Crystal  Space group  Functional  Result
orthorhombic InIr2Ba2  Immm, #71  r²SCAN  main component Vzz of the EFG tensor at Ba -18.0 ×10²¹ V/m²; asymmetry parameter of the electric field gradient at Ba 0.35; Ba quadrupolar coupling constant CQ (absolute value) 103 MHz; highest Ba NQR frequency 52.5 MHz; main component Vzz of the EFG tensor at In 19.5 ×10²¹ V/m²; asymmetry parameter of the electric field gradient at In 0.42
tetragonal CdAg2SiSe4  I-42m, #121  r²SCAN+rVV10  main component Vzz of the EFG tensor at Ag -4.15 ×10²¹ V/m²; asymmetry parameter of the electric field gradient at Ag 0.00; main component Vzz of the EFG tensor at Cd 7.82 ×10²¹ V/m²; asymmetry parameter of the electric field gradient at Cd 0.00; main component Vzz of the EFG tensor at Si -0.025 ×10²¹ V/m²; asymmetry parameter of the electric field gradient at Si 0.00